Simulation summary

According to r2SCAN+rVV10, the reaction Mo(CO)6 → Mo(CO)5* + CO* at a full inhibitor layer of hexafluoroacetylacetone (enol) (bound by Hhfac → C5HO2F6* + ½ H2; 2.8 per nm²) on pristine (100) surface of TiN (1.78 nm² cell) (remark: not checked against measurements; from a constrained structure, not a true saddle; its electronic state is in doubt) has a ΔE‡ (from the adsorbed state) of 4.74 eV.
According to optB88-vdW//r2SCAN+rVV10, the reaction MoCl5 → MoCl4* + Cl* on amorphous HfO2 with 6.7 F per nm² (1.19 nm² cell) (remark: r2SCAN+rVV10 missed its lab check on barriers; a lower path may exist; one patch of a glass that a learned potential made; the slab has a lower form) has a ΔE‡ (from the adsorbed state) of 0.12 eV and an E_TS relative to the separated reactants of -1.49 eV.